DFT results

Compound, Symmetry, System, Functional, Remark, Electron-phonon coupling constant λ, Electrons' mean free path at 300 K [nm]
TiW2, Fd-3m, -, DFT-r2SCAN, -, 0.211, 16.97
MoAgNi2, Pmm2, on the lattice of MoRuNi2, DFT-r2SCAN, -, 1.363, 1.712
Y2PdGe, Amm2, -, DFT-r2SCAN, -, 0.273, 6.546
ScNiAl2, Cmcm, -, DFT-r2SCAN, -, 0.251, 10.11
Pt2CuLi, Pmmm, -, DFT-r2SCAN, -, 0.394, 8.406
RbSrMg4, F-43m, on the lattice of BaSrMg4, DFT-r2SCAN, -, 0.430, 6.718
Mo2RhCu, Pmmm, on the lattice of Mo2RhPt, DFT-r2SCAN, -, 0.765, 4.939
Zr3Nb3Ir2, Pmm2, -, DFT-r2SCAN, -, 0.559, 3.195
TaB3, C2/m, on the lattice of VB3, DFT-PBEsol, -, 0.149, 41.56
IrAl2, Fm-3m, -, DFT-PBEsol, -, 0.431, 12.23
ScZr2ZnCu2Al3, Amm2, -, DFT-PBEsol, doubtful, 0.198, 6.636
Ta3Pd, Cmmm, -, DFT-r2SCAN, -, 0.728, 3.848
W2PtIr, Amm2, -, DFT-r2SCAN, -, 0.703, 2.923
Zr2W2C3, Imm2, -, DFT-r2SCAN, -, 0.966, 2.158
TiV2Cu, F-43m, -, DFT-r2SCAN, -, 0.481, 2.512
Lu2ScZrP4, P2/m, -, DFT-r2SCAN, -, 0.217, 14.34